Computed values

crystal; system; theory; remark; ΔBE(In 3d) relative to the In mean in the defect-free film [eV]
InGaZnO4 in a low-density amorphous state at 5.53 g/cm³; "In atom (with a share of the trapped electrons; neighbours O at 2.17, 2.20, 2.25, 2.31 and 2.39 Å; nearest metal In at 3.14 Å; 1.89 Å from the defect) at an O vacancy (charge 0; the missing O was bonded to 2 In and 1 Zn; nearest metals In at 1.6 Å, In at 1.9 Å, Zn at 3.4 Å, Zn at 3.4 Å and Zn at 3.5 Å)"; LAK ΔSCF on r2SCAN geometries; "not checked against measurements; a learned potential made the glass"; -0.02